DFT results

* TS for Cd-Se bond breaking by H2O in the Cd(OH)(H2O)2-SeH cluster model of CdSe, in water, 3 further explicit waters, in pure water, hydrolysis; at this point: Cd-Se breaks: B3LYP-D4/C-PCM Cd-Se distance (bond to the leaving group) 3.540 Å, magnitude of the imaginary frequency 47 cm-1